First-principles data

m-HfO$_{2}$, As-for-Hf substitution (AsHf), spin state with total moment 1 μB for defect charge 0 and 0 μB for defect charge -1 / DD-r2SCAN (remark: one charge is never the lowest (negative U); such values missed their lab check) / E(q = 0, R$_{eq}$ of q = -1) − E(q = 0, R$_{eq}$ of q = 0) 1.04 eV / Huang–Rhys factor on the q = 0 potential energy surface, starting from the q = -1 structure 24 / energy of the effective phonon mode at charge 0, 1D configuration coordinate for the 0/-1 transition 36 meV / E(q = -1, R$_{eq}$ of q = 0) − E(q = -1, R$_{eq}$ of q = -1) 1.31 eV / Huang–Rhys factor on the q = -1 potential energy surface, starting from the q = 0 structure 31 / energy of the effective phonon mode at charge -1, 1D configuration coordinate for the 0/-1 transition 38 meV
GaN, Pt-for-Ga substitution (PtGa), spin state with total moment 2 μB for defect charge +1 and 3 μB for defect charge 0 / HSE06 hybrid DFT (remark: such values missed their lab check) / E(q = +1, R$_{eq}$ of q = 0) − E(q = +1, R$_{eq}$ of q = +1) 0.53 eV / Huang–Rhys factor on the q = +1 potential energy surface, starting from the q = 0 structure 13 / energy of the effective phonon mode at charge +1, 1D configuration coordinate for the +1/0 transition 34 meV / E(q = 0, R$_{eq}$ of q = +1) − E(q = 0, R$_{eq}$ of q = 0) 0.58 eV / Huang–Rhys factor on the q = 0 potential energy surface, starting from the q = +1 structure 14 / energy of the effective phonon mode at charge 0, 1D configuration coordinate for the +1/0 transition 35 meV
β-Si3N4 (P63/m), As on Si's site, net spin 1 μB at charge 0 and 0 μB at charge -1, in a metastable form at charge 0 / HSE06 hybrid DFT (remark: it has rearranged away from the named sites; one charge is never the lowest (negative U); such values missed their lab check) / E(q = 0, R$_{eq}$ of q = -1) − E(q = 0, R$_{eq}$ of q = 0) 0.88 eV / Huang–Rhys factor on the q = 0 potential energy surface, starting from the q = -1 structure 11 / energy of the effective phonon mode at charge 0, 1D configuration coordinate for the 0/-1 transition 69 meV / E(q = -1, R$_{eq}$ of q = 0) − E(q = -1, R$_{eq}$ of q = -1) 0.96 eV / Huang–Rhys factor on the q = -1 potential energy surface, starting from the q = 0 structure 11 / energy of the effective phonon mode at charge -1, 1D configuration coordinate for the 0/-1 transition 77 meV
Si, vacancy paired with Li in an interstitial position (V$_{\mathrm{Si}}$–Li$_{\mathrm{i}}$), spin state with total moment 3 μB for defect charge 0 and 2 μB for defect charge -1 / DD-r2SCAN (remark: the spin is unsure; such values missed their lab check) / E(q = 0, R$_{eq}$ of q = -1) − E(q = 0, R$_{eq}$ of q = 0) 0.16 eV / Huang–Rhys factor on the q = 0 potential energy surface, starting from the q = -1 structure 10 / energy of the effective phonon mode at charge 0, 1D configuration coordinate for the 0/-1 transition 15 meV / E(q = -1, R$_{eq}$ of q = 0) − E(q = -1, R$_{eq}$ of q = -1) 0.17 eV / Huang–Rhys factor on the q = -1 potential energy surface, starting from the q = 0 structure 9.6 / energy of the effective phonon mode at charge -1, 1D configuration coordinate for the 0/-1 transition 18 meV